| compound | space group | theory | result |
|---|---|---|---|
| KAgC2 | P4/mmm | HSE06 | calculated Eg^dir 3.58 eV; bandgap calculated with spin–orbit coupling (SOC) 3.31 eV |
| K2PuAs2O6 | C2/m | HSE06 | calculated Eg^dir 2.97 eV |